DFT results

With BLYP, we obtain for ordered Si₀.₅Ge₀.₅ (space group P3m1) an atomic volume of 23.7 Å³/atom.
Calculations on Cu3Mn (space group R-3m) with HSE12s (remark: not the ground state) yield a total magnetic moment per atom of 1.16 Bohr magnetons per atom.
Calculations on BaN₆ (space group Fddd) with optPBE-vdW yield an atomic volume of 17.4 Å³/atom.
With HSE06 hybrid DFT, we obtain for Sr₂Pd₂Ag (space group C2/m) an atomic volume of 25.0 Å³/atom.
With r2SCAN meta-GGA, we obtain for InScO3 (space group R32) (on the lattice of InGaO3) a mean nearest-neighbour (NN) spacing of 2.032 Å and a mean distance between the scandium site and the 6 closest atoms of 2.070 Å.
Calculations on Y2AsTe (space group R3m) with r2SCAN meta-GGA yield a basal-plane ρλ of 17.93 10⁻¹⁶ Ω m² and an out-of-plane (c-axis) ρλ product of 91.49 10⁻¹⁶ Ω m².
With HSE06 hybrid DFT, we obtain for BaCrF6 (space group R-3) (remark: doubtful) a calculated band gap of 3.33 eV.
With PET-MAD-S 1.6 (machine-learned potential), we obtain for ordered InTe₀.₅S₀.₅ (space group R3m) an atomic volume of 27.4 Å³/atom.
Calculations on Na₇SbO₆ (space group R3) with G0W0+BSE yield a binding energy Eb of the lowest-energy direct exciton of 0.886 eV and a refractive index at 589 nm including excitonic effects of 1.792.
Calculations on In₄BiSb₂Se (space group I4̄2m) with GGA-PBEsol yield a N(E) within ~0.2 eV of EF of 0.261 states/eV per atom.
With HSE06 hybrid DFT, we obtain for Na4H2O2BrCl (space group Pm) (-3% uniaxial strain along [010]) a cell parameter a of 6.303 Å, a lattice parameter b of 3.588 Å, a unit-cell parameter c of 7.468 Å, a volumetric mass density of 2.488 g cm⁻³, a mean nearest-neighbour (NN) spacing of 1.870 Å and a shortest O–X distance (X in the first shell) of 0.961 Å.
Calculations on MoPtAl₂ (space group P4/mmm) (with the lattice vectors of MoCuAl₂) with r2SCAN meta-GGA (remark: doubtful: differences from other cells or methods may come from unequal k-meshes, smearings or other settings) yield a lowest zone-center optical phonon frequency (negative if imaginary) of 125.1 cm^-1.
Calculations on AgGaTe₂ (space group P3m1) (with the lattice vectors of InGaTe₂) with r²SCAN+rVV10 (remark: without LO-TO splitting) yield a highest-frequency Γ mode without LO–TO splitting of 224 cm^-1.
Calculations on FeNi₄ (space group Immm) (+3% equibiaxial strain in (100), other strain components zero) with PET-OMat-S (machine-learned potential) yield an E_strain of 26.00 meV per atom and an average in-plane stress (σxx + σyy)/2 (tensile > 0) of 11.74 GPa.
Calculations on RhPt₃ (space group Pmmm) with r2SCAN meta-GGA (remark: without LO-TO splitting) yield a highest-frequency Γ mode without LO–TO splitting of 203 cm^-1.
Calculations on CuAl₇ (space group C2/m) with TM yield a N(E) within ~0.2 eV of EF of 0.376 states/eV per atom.
With GGA-PBEsol, we obtain for CdMnTe₂ (space group Pmm2) (remark: not the ground state) a bulk modulus B0 of 42 GPa. As measured, Cd0.5Mn0.5Te (alloy, zincblende, F-43m) has a bulk modulus of 40 GPa (ultrasonic).
Calculations on TiMo₂Nb₃C₃ (space group R3) with GGA-PBEsol yield a calculated band gap of 0.00 eV.
With PET-OMat-S (machine-learned potential), we obtain for NbW (space group Fd-3m) (-2% uniaxial strain along [001]) a lowest zone-center optical phonon frequency (negative if imaginary) of 160.1 cm^-1.
Calculations on YAlF₆ (space group Fm3̄m) (+1.5% (001) biaxial strain) with HISS yield a calculated band gap of 10.53 eV.
Calculations on Ru₄RhAl₅ (space group P4/mmm) with r²SCAN+rVV10 yield an enthalpy of formation of -0.81 eV atom⁻¹.
Calculations on SrLa₂YRu (space group P4/mmm) with TM yield an atomic volume of 35.2 Å³/atom.
Calculations on PdPtNiSi3 (space group R3m) with optB88-vdW (remark: doubtful: it includes the strain energy of another functional's geometry) yield an enthalpy of formation of -0.29 eV atom⁻¹.
With HISS, we obtain for ordered Ge₀.₂₅Si₀.₇₅ (space group P2/m) (-1.5% equibiaxial strain in (010), other strain components zero) a calculated band gap of 0.90 eV.